Calculated properties

tetragonal CaCoSi (P4/nmm)
functional: r²SCAN
E_form: -0.49 eV per atom